First-principles data

monolayer TaOCl2 (NbOI2 type), with no polar displacement, on its own relaxed lattice | DFT (LDA) (remark: not checked against measurements; it has no polar well) | energy referenced to the polar configuration 0.0 meV per 8-atom cell
monolayer TiOBr2 (NbOI2 type), PE phase, fixed FE cell | DFT-PBEsol (remark: not checked against measurements) | energy referenced to the polar configuration 146.76 meV per 8-atom cell